We ran one-shot HSE06 on r2SCAN+rVV10 orbitals and geometries on an isolated slab with 6 metal-atom layers built from bulk ferroelectric Pca21 HfO₂ in the (100) orientation (polar axis c, 1×2 cell, bare, doped with 1 La for Hf and 1 interstitial H per 51 Å² cell, dopants in the second cation layer) (remark: the same calculation in r2SCAN+rVV10 missed its lab check; includes a lasting rearrangement of the host; includes a move of the H to the surface; the doped film is only metastable with the dopants in the middle) and found that its segregation energy, E(La at site) − E(La at slab centre) is -0.263 eV per La.

When a freestanding ZrO₂ membrane with (1̄11) faces and 6 cation layers, derived from the monoclinic P21/c polymorph (bare, doped with 1 La for Zr and 1 interstitial H per 44 Å² cell, dopants in the outermost cation layer) is calculated with PBEsol on r2SCAN+rVV10 geometries (remark: the same calculation in r2SCAN+rVV10 missed its lab check), the segregation energy, E(La at site) − E(La at slab centre) is -2.339 eV per La.